Simulation summary

KBaYBr6 [P-31c]; r²SCAN; non-SOC r2SCAN band gap: 4.76 eV
cubic NaPaF6 [Fm-3m]; r²SCAN; energy above the convex hull: 38 meV per atom; E_coh per atom: 5.40 eV atom⁻¹; ρ_calc: 3.64 g/cm³; formation energy per atom including spin-orbit coupling: -3.825 eV atom⁻¹
rhombohedral ordered BaMg1.5Zn0.5 [R-3m]; r²SCAN; electric field gradient (EFG) V_zz at barium nuclei: -2.43 ×10²¹ V/m²; quadrupole asymmetry parameter for barium: 0.00; absolute value of eQV_zz/h at the barium nucleus: 13.9 MHz; maximum barium nuclear quadrupole resonance (NQR) frequency: 6.93 MHz; electric field gradient (EFG) V_zz at magnesium nuclei: 0.38 ×10²¹ V/m²; quadrupole asymmetry parameter for magnesium: 0.41
orthorhombic K2MgCl3F [Immm]; r²SCAN; energy above the convex hull: 37 meV per atom; E_coh per atom: 3.71 eV atom⁻¹; ρ_calc: 2.35 g/cm³
triclinic RbTcO3 [P-1]; HSE; calculated minimum direct band gap: 2.77 eV
rhombohedral CsNa2YCl6 [R3]; r²SCAN+rVV10; energy above the convex hull: 50 meV per atom; E_coh per atom: 3.94 eV atom⁻¹; ρ_calc: 2.79 g/cm³
tetragonal Mg3Ag7In2 [I4/mmm]; r²SCAN; density of states at the Fermi level: 0.25 per eV per atom
rhombohedral PdPtF6 [R-3]; r²SCAN; average palladium spin moment with its induced spin polarisation included: 2 Bohr magnetons
tetragonal SrAg2SnGe [I4mm]; r²SCAN; E_form: -0.36 eV atom⁻¹
orthorhombic ZnInSnS4 [Imma]; r²SCAN; density of states at the Fermi level: 0.28 per eV per atom
tetragonal LiSrNb2O6F [I-4m2]; r²SCAN shifted to the HSE06 gap; refractive index n (λ → ∞): 1.95; high-frequency relative permittivity: 3.78; real part of the complex refractive index at 589 nm: 1.99; birefringence Δn at long wavelengths: 0.014; optical birefringence at 589 nm: 0.032; ν_d: 28
monoclinic C6H5BF2O2 [P2_1/c]; r²SCAN+rVV10; m_h* along b: 1.9 m₀; hole mass along the a-axis: 4.8 m₀
triclinic NaH2As3O9 [P-1]; r²SCAN; average Bader volume of Na: 8.8 Å^3; average Bader volume of H: 1.4 Å^3; average Bader volume of As: 7.0 Å^3; average Bader volume of O: 15.7 Å^3
MgZrZn4 [P6/mmm]; r²SCAN; product of resistivity and electron mean free path along the least favourable axis: 15.3 ×10⁻¹⁶ Ω m²
Sc6Ni2Au [Immm]; r²SCAN; reflectance at a wavelength of 450 nm: 48 %; reflectance at a wavelength of 550 nm: 51 %; reflectance at a wavelength of 633 nm: 55 %; reflectance at a wavelength of 650 nm: 56 %
orthorhombic Sc6Ir5Zn [Immm]; r²SCAN; product of resistivity and electron mean free path along the least favourable axis: 27.2 ×10⁻¹⁶ Ω m²
Sc2IrPd3Ge4 [P-4m2]; r²SCAN; product of resistivity and electron mean free path along the least favourable axis: 16.0 ×10⁻¹⁶ Ω m²
trigonal K3SnGe2Br9 [P-3m1]; r²SCAN+rVV10; calculated minimum direct band gap: 0.45 eV; calculated electronic band gap E_g with SOC included: 0.23 eV
Zr6RuSi2 [P-62m]; r²SCAN; Bader partial charge averaged over Zr sites: 1.05 e; Bader partial charge averaged over Ru sites: -2.35 e; Bader partial charge averaged over Si sites: -1.97 e
monoclinic C7H13Cl3HgN2 [Cc]; r²SCAN+rVV10; calculated VBM–CBM gap: 3.60 eV
orthorhombic Li2AgCrF8 [Cmmm]; r²SCAN+U shifted to the HSE06 gap; n_a(589 nm): 2.03; n_b(589 nm): 1.59; refractive index at 589 nm for light polarized along c: 1.73
monoclinic PdAg [C2/m]; r²SCAN (remark: metallic, and in good metals electrons carry most of the heat); K/G: 3.00; longitudinal wave speed c_L: 4.26 km s⁻¹; v_t: 2.04 km s⁻¹; v_m: 2.30 km s⁻¹; Debye temp.: 272 K; theoretical minimum κ_L: 0.73 W/m·K
monoclinic ScWMo4 [C2/m]; r²SCAN; cell volume per atom: 16.3 Å³/atom
monoclinic Ba2Ir2Ga [C2/c]; r²SCAN; density of states at the Fermi level: 0.45 per eV per atom
tetragonal Ag15AuIn4 [P4/mmm]; r²SCAN; density of states at the Fermi level: 0.29 per eV per atom
orthorhombic La3Cu3Ga8 [Immm]; r²SCAN; interband imaginary permittivity ε″ at 3 eV: 16; interband imaginary permittivity ε″ at 5 eV: 8.4
YF3 [Cmcm]; r²SCAN; elastic tensor component C11: 217 GPa; elastic tensor component C12: 86.0 GPa; elastic tensor component C13: 86.4 GPa; elastic tensor component C22: 169 GPa; elastic tensor component C23: 57.5 GPa; elastic tensor component C33: 223 GPa
tetragonal Sc2Mg2Rh [I4/mmm]; r²SCAN; partial DOS of Sc 3d states at E_F per eV and Sc atom: 0.65; partial DOS of Rh 4d states at E_F per eV and Rh atom: 0.58
monoclinic Y5CS5 [C2/m]; r²SCAN (remark: metallic, and in good metals electrons carry most of the heat); K/G: 1.52; longitudinal wave speed c_L: 6.17 km s⁻¹; v_t: 3.66 km s⁻¹; v_m: 4.05 km s⁻¹; Debye temp.: 429 K; theoretical minimum κ_L: 0.95 W/m·K
tetragonal Ni2Pt3Cu [P4/mmm]; r²SCAN; per-atom electron population of the occupied Ni(3d) states: 8.7; occupied Ni 3d band centre relative to E_F: -2.16 eV; per-atom electron population of the occupied Pt(5d) states: 9.0; occupied Pt 5d band centre relative to E_F: -3.53 eV; per-atom electron population of the occupied Cu(3d) states: 9.7; occupied Cu 3d band centre relative to E_F: -2.48 eV
tetragonal Mg5NiCu4 [P4/mmm]; r²SCAN; site-projected magnetic moment of Ni: 0.31 Bohr magnetons
scheelite-type KTcO4 [I41/a]; r²SCAN; effective hole mass parallel to the ab plane: 6.9 m₀; m_h* along c: 10 m₀